Calculations on a C atom (bonded to 2 H, C and Zn; C-C 1.53 Å, C-Zn 1.96 Å) of intact adsorbed ZnEt2 on fluorinated monoclinic HfO2(-111), with 18.3 F per nm² (coverage 0.76 per nm²) with PBEsol ΔSCF on r2SCAN+rVV10 geometries (remark: its lab check passed, but had no case like this; the surface is metastable, as it has a lower form; a bond of the surface opens) yield a core-level C 1s binding energy (from the vacuum level of the adsorbate-free surface, calibrated to one measured line) of 289.72 eV.

With HSE06 ΔSCF on r2SCAN+rVV10 geometries, we obtain for a C atom (in a molecule with no bond to the surface; bonded to 3 H and Si) of intact adsorbed SiHMe(OEt)2 on α-cristobalite SiO2(101) with 4.9 single silanols per nm² (coverage 0.61 per nm²) (remark: its lab check passed, but had no case like this) a core-level C 1s binding energy (from the vacuum level of the adsorbate-free surface, calibrated to one measured line) of 290.22 eV.